Simulation summary

Within r²SCAN+rVV10, the 197Au Mössbauer effect in AuBaSSe$_2$Y [Cmcm, No. 63] is found to have a quadrupole splitting ΔE$_Q$ of Au of -0.59 mm/s, an EFG tensor eigenvalue V$_{zz}$ for Au of -5.26 ×10²¹ V/m² and an EFG asymmetry parameter η at the Au site of 0.63.

Mg5Pt2 [Ibam] was studied in r²SCAN, where its EFG tensor eigenvalue V$_{zz}$ for Pt equals -8.53 ×10²¹ V/m² and its EFG asymmetry parameter η at the Pt site equals 0.15.

Within DD-RSH-CAM, O vacancy in TiGeO4 [Cmmm] (site 4h at 0.2 0 0.5) (remark: further charges may be stable) is found to have a double donor level (+/2+) below E$_c$ of 0.29 eV and a donor level (0/+) below E$_c$ of 0.23 eV.

The 193Ir Mössbauer effect in Ba$_5$Bi$_2$Ir [Pnma, No. 62] was studied in r²SCAN+rVV10, where its quadrupole splitting ΔE$_Q$ of Ir equals -4.47 mm/s, its EFG tensor eigenvalue V$_{zz}$ for Ir equals -29.0 ×10²¹ V/m² and its EFG asymmetry parameter η at the Ir site equals 0.02.

The (H$_\text{i}$–F$_\text{i}$) defect complex in diamond cubic Si was studied in HSE (remark: shallow levels aren't counted), where its equilibrium charge state over the whole gap equals 0 e.

Within r²SCAN with spin–orbit coupling, CrN$_2$Sr [P2$_1$/c, No. 14] is found to have a MAE density of 0.079 MJ/m³ and a magnetocrystalline anisotropy (MCA) of 0.029 meV per magnetic atom.

Zr3CoP2 [P21/m] was studied in r²SCAN, where its NN Co–P separation equals 2.20 Å, its NN Zr–Co separation equals 2.51 Å and its NN Zr–P separation equals 2.66 Å.

AuCu$_2$InS$_4$ [I$\bar{4}$2m, No. 121] was studied in r²SCAN, where its EFG tensor eigenvalue V$_{zz}$ for Au equals -2.54 ×10²¹ V/m² and its EFG asymmetry parameter η at the Au site equals 0.00.

Within r²SCAN, epsilon1-Cu$_3$Ge is found to have a first (lowest) plasmon energy of 16.39 eV.

Ni on In's site in La3InO6 [Cmc21] was studied in r²SCAN with HSE06 band edges, where its triple acceptor level (3-/2-) below E$_c$ equals 0.07 eV.

GeS$_3$Si [P2$_1$/c, No. 14] was studied in r²SCAN+rVV10 and r²SCAN, where its dimensionless Fröhlich hole–phonon coupling constant equals 2.49, its h⁺ polaron binding energy equals 79 meV and its hole polaron effective mass equals 3.7 m_0.

Within r²SCAN with spin–orbit coupling, YCo5Ge3 [Cmcm] is found to have a MAE density of 0.37 MJ/m³, a magnetocrystalline anisotropy (MCA) of 0.060 meV per magnetic atom, a μ₀H_a of 1.6 T, a κ (magnetic hardness) of 1.20 and a BH_max limit of 63 kJ/m³.